Calculated properties

Crystal, Symmetry, System, Theory, Work function Φ [eV]
(110)-oriented RhRuNbSc surface, #216, 13.4 Å thick layer, r2SCAN-L, 4.16
Pd₂Nb, -, "thin (110)-oriented layer, thickness of about 9 Å, with substitution of the outermost Nb by Ta", HSE06, 4.80